DFT results

Within SOGGA, a neutral missing vanadium atom in VMn2Al5 [I4/mmm] (32-atom cell, from the pure elements) (remark: doubtful: it includes the strain energy of another functional's geometry) is found to have a formation enthalpy of 1.24 eV.